Simulation summary

hybrid DFT (HSE06) run on CrIrGa [P3m1, No. 156] finished: magnetic moment = 1.1 μB/atom
DFT-PBEsol run on Mn3CoFe6Ni6 [I4mm] finished: magnetic moment = 1.7 μB/atom
HISS run on mercury chromite (HgCr2O4) [I41/amd, No. 141], (100) biaxial strain, ε = -1% finished: magnetic moment = 0.0 μB/atom
mBEEF run on TaMn4PtC2 [Immm, No. 71] finished: magnetic moment = 0.7 μB/atom
DFT-PBEsol run on ordered MnSe0.5Te0.5 [P3m1, No. 156] (remark: not the ground state) finished: magnetic moment = 2.5 μB/atom
WC run on Hf5TaVC3 [P3m1], at 3 GPa finished: magnetic moment = 0.1 μB/atom
SOGGA run on Ni7Sn [Fm-3m, No. 225], at a pressure of 3 GPa finished: magnetic moment = 0.3 μB/atom
r2SCAN+rVV10 run on Tl2LiMnH6 [P-3m1, No. 164] finished: magnetic moment = 0.2 μB/atom
PBEsol+U+SOC run on fergusonite gadolinium niobate, (001) biaxial strain, ε = +1% finished: magnetic moment = 1.2 μB/atom
MS-B86bl run on Co10CuNi [Cm, No. 8] finished: magnetic moment = 1.5 μB/atom
WC run on NdAuAl [P-62m] finished: magnetic moment = 1.2 μB/atom
DFT (r2SCAN) run on Mn3Fe3Pt2Ni2 [P4mm, No. 99], at a pressure of 3 GPa finished: magnetic moment = 2.1 μB/atom
DFT-PBEsol run on Ni3O [P6322, No. 182], with the lattice vectors of Ni3N finished: magnetic moment = 0.2 μB/atom
MS2 run on Ir4CoAl5 [P4/mmm] finished: magnetic moment = 0.1 μB/atom
rev-vdW-DF2 run on vanadium diselenide (VSe2) [R3m, No. 160], at a pressure of 0.5 GPa finished: magnetic moment = 0.3 μB/atom
DFT (LDA) run on ferric iodide (FeI3) [R-3, No. 148] (remark: doubtful: the smearing may have much effect on the result) finished: magnetic moment = 1.1 μB/atom